First-principles data

With Boltzmann equation in r²SCAN+rVV10, we obtain for ordered Hf0.5Ti0.5S3 (Pm) (temperature: 300) a mean κ_lat at T = 300 K obtained by solving the phonon Boltzmann equation with r2SCAN force constants of 7.60 W m⁻¹ K⁻¹, a lattice thermal conductivity along the least conductive direction at 300 K (dispersion-corrected r2SCAN) of 1.32 W m⁻¹ K⁻¹, a κL,max/κL,min at 300 K (r2SCAN, BTE) of 10.49, a mode-averaged phonon linewidth normalized by frequency at 300 K in r2SCAN with van der Waals corrections of 2.5 % and a relative coherence contribution to the lattice thermal conductivity at 300 K (BTE, r2SCAN) of 2.19 %.

With DFT-r2SCAN, we obtain for BaPbTi2O6 (I4mm) a cell volume per atom of 13.0 Å^3/atom.